Compound  Symmetry  System  Method  Remark  Electron affinity [eV]
Mg3H4Si2O9  P31m  sheet, 2 layers  LDA  doubtful  1.30